Computed values

At the r2SCAN meta-GGA level, Cu3PdRh (space group Cm) shows an absorption cross section per unit volume of a small sphere in water from 400 to 700 nm of 16 μm²/μm³ and an absorption cross section per unit volume of a small sphere in water from 700 to 1350 nm of 3.1 μm²/μm³.

At the r2SCAN+U level, CuEu (space group Pm-3m) shows a Curie point of 219 K, a T_ord (mean field) of 237 K, a TCW of 237 K and a width of the magnon spectrum of 31 meV.